nitrided SiO2 on the polar faces of 4H-SiC, mean line of the regular Si atoms inside the amorphous SiO2 in a stack by HSE06 ΔSCF (remark: one small model of the interface; includes this model's interface dipole) => Si 2p BE (vs. 4H-SiC VBM, calibrated to one measured line) 101.89 eV
SiO$_2$ on (001)-oriented Si$_{0.5}$Ge$_{0.5}$ strained to match the silicon lattice, mean line of the regular Si atoms inside the amorphous SiO2 in a stack by PBEsol ΔSCF on HSE06 geometries (remark: one small model of the interface; the alloy is an ordered stand-in; includes this model's interface dipole) => Si 2p core-level energy below the Si$_{0.5}$Ge$_{0.5}$ valence band maximum, with one-point calibration to experiment 103.98 eV
Al2O3/SiO2 on Si(001), mean line of the regular Si atoms inside the amorphous SiO2 on the channel's lower face in a stack by HSE06 ΔSCF (remark: one small model of the interface; includes this model's interface dipole) => Si 2p BE (vs. Si VBM, calibrated to one measured line) 102.83 eV
TiN(001)/a-SiO$_2$/TiN(001) stack with 1.7 extra O atoms per nm², mean line of the regular Si atoms 3 to 5.5 Å from the metal in the amorphous SiO2 in a stack by PBEsol ΔSCF on r2SCAN geometries (remark: one small model of the interface; the oxide's binding energies are probably too high) => Si 2p BE (vs. E$_F$, calibrated to one measured line) 103.39 eV